Computed values

Within r²SCAN+rVV10, a surface Si atom (bonded to 4 O; 4.3 Å below the surface's top heavy atom; one of 4 alike) of α-cristobalite SiO2(101) with 2.4 OSiMe3 and 2.4 OH per nm² (remark: one of several forms of this termination) is found to have a smallest bonded Si–O distance of 1.61 Å and a largest bonded Si–O distance of 1.62 Å.